Calculated properties

compound, symmetry, system, functional, remark, result
W2SO5, P4mm, +0.5% biaxial strain in the (110) plane, DFT-PBEsol, doubtful: it relaxed to a cell whose proportions differ from the given one's by over 8%, strain energy 0.561 meV per atom; average in-plane stress (tensile positive) 0.997 GPa
CsN3, R-3m, -, PET-MAD-S 1.6 (machine-learned potential), -, volume per atom 27.9 Å3/atom
Ag1 Al1, I4₁/amd, fixed AgIn cell, DFT (LDA), -, electronic density of states near the Fermi level (within about 0.2 eV) 0.388 states/eV per atom
Al3 In2 P5, I-4m2, at p = 3 GPa, DFT-PBEsol, -, lattice parameter along the a axis 3.935 Å; c lattice constant 27.81 Å; theoretical density 3.590 g/cm3; average nearest-neighbor distance ⟨dNN⟩ 2.394 Å
O6 Sr1 V2, C2/m, fixed BaV₂O₆ cell, PBEsol+U, -, computed Eg^dir 2.970 eV
L12 Pt₃Cd, -, -, GAM, -, volume per atom 16.9 Å3/atom
As1 Bi1 Sc2, R-3m, -, DFT-HSE06, doubtful: it includes the strain energy of another functional's geometry, enthalpy of formation -1.21 eV/atom
Al3 As4 Cd4 Ga1 O4, P1, -, DFT-PBEsol, -, Debye temperature from elastic wave velocities 274.4 K